Calculations on a free-standing (011) slab of polar orthorhombic (Pca21) HfO2 with 4 cation layers (polar c axis, 37 Å² surface cell with 3 H2O adsorbed per face and 1 H⁺ moved from the P+ face to the P− face) with LDA on r²SCAN+rVV10 geometries (remark: not checked against measurements; some molecules are loosely bound and turn easily; sensitive to the arrangement of H) yield a vacuum level difference between the polar faces (positive minus negative) of -0.22 eV.